Computed values

Compound; Space group; Method; Atomic volume [Å3/atom]
intermetallic Th2TcFe; Amm2, #38; r2SCAN; 23.1
Nb2SeS2; P21/m, #11; optB88-vdW; 19.3
AgMg2Ga2NOF12; Cm; r2SCAN; 14.0
CuCd2AuS4 (copper cadmium gold sulfide); Cmmm, #65; r2SCANh; 19.3